Simulation summary

Task: estimate the PET-OMat-S (machine-learned potential) result for neutral interstitial Te in Pt5S4Se3Te3 [P3m1] (45-site supercell, all Δμ = 0 relative to the elemental phases) (remark: doubtful: it includes the strain energy of another functional's geometry).
Answer: formation energy 2.40 eV

Q: What does HSE06 give for a neutral vacancy on the O sublattice in Sr2TiAlO6 [Fm-3m] (40-site supercell, all Δμ = 0 relative to the elemental phases) (remark: doubtful: it includes the strain energy of another functional's geometry)?
A: The formation energy is -1.48 eV.

Task: estimate the PBEsol result for a neutral Ge vacancy in SrPt4Ge2 [P42/mnm] (28-atom cell, from the pure elements).
Answer: formation energy 1.83 eV

Task: estimate the r²SCAN result for a neutral Ti-on-Hf antisite defect in HfTi3C2 [P-3m1] (36-site supercell, all Δμ = 0 relative to the elemental phases).
Answer: formation energy 0.06 eV

Q: What does r²SCAN give for a neutral Ni-on-Al antisite defect (site 3 of 9) in Pt5NiAl9 [P3m1] (45-site supercell, all Δμ = 0 relative to the elemental phases)?
A: The formation energy is 2.06 eV.

Q: What does TM give for neutral interstitial Bi in Bi2SbSe3 [P-3m1] (36-site supercell, all Δμ = 0 relative to the elemental phases) (remark: doubtful: it includes the strain energy of another functional's geometry)?
A: The formation energy is 1.77 eV.

Q: What does r2SCAN+rVV10 give for the neutral H interstitial in Ge5Te6 [C2/m] (33-site supercell, μ_Ge at the Ge-rich limit) (remark: doubtful: it includes the strain energy of another functional's geometry)?
A: The formation energy is 0.37 eV.

Q: What does PET-OMat-S (machine-learned potential) give for a neutral vacancy on the Se sublattice (next to 1 Pt and 2 Sn) in a sheet of Sn2PtS4Se2 (27-site supercell, all Δμ = 0 relative to the elemental phases)?
A: The formation energy is 1.39 eV.